Calculated properties

(110)-oriented VCo3Ga2 surface [P4/mmm], 3.8-Å-thick slab | DFT-r2SCAN (remark: doubtful) | work function: 4.65 eV